{"formula": "Sn4OF6", "sg": "P2_12_12_1", "xc": "r2SCAN shifted to the HSE06 gap", "static refractive index n(0)": 1.85, "optical permittivity ε_opt": 3.44, "refractive index at 589 nm": 1.92, "Δn (long-wavelength limit)": 0.021, "Δn at 589 nm": 0.030, "V-number": 18}
{"formula": "C6H5N2NaO6", "sg": "C2", "xc": "r2SCAN+rVV10 shifted to the HSE06 gap", "static refractive index n(0)": 1.93, "optical permittivity ε_opt": 3.73, "refractive index at 589 nm": 2.12, "Δn (long-wavelength limit)": 0.703, "Δn at 589 nm": 0.994, "direct optical absorption onset E_onset at 1 μm⁻¹ [eV]": 2.73}
{"formula": "K2PtF8", "sg": "C2/m", "xc": "r2SCAN shifted to the HSE06 gap", "static refractive index n(0)": 1.60, "optical permittivity ε_opt": 2.56, "refractive index at 589 nm": 1.65, "Δn (long-wavelength limit)": 0.155, "Δn at 589 nm": 0.230, "direct optical absorption onset E_onset at 1 μm⁻¹ [eV]": 1.67}
{"formula": "TlLaSnBr6", "sg": "P-31c", "xc": "r2SCAN+rVV10 shifted to the HSE06 gap", "static refractive index n(0)": 2.00, "optical permittivity ε_opt": 4.01, "refractive index at 589 nm": 2.08, "Δn (long-wavelength limit)": 0.053, "Δn at 589 nm": 0.062, "V-number": 17}